First-principles data

- rhombohedral NbLiCl6 (R-3, #148), -2.4% uniaxial strain along [0001]: GGA-PBEsol volume 22.7 Å³/atom
- AgCoCrO4 (Imma): PBE+U volume 11.8 Å³/atom